PET-OMat-S (machine-learned potential) run on K6S2HCl in C2 finished: E_f = -1.0 eV per atom
GGA-PBEsol run on Cr2NF2Cl in Pmmm finished: E_f = -1.4 eV per atom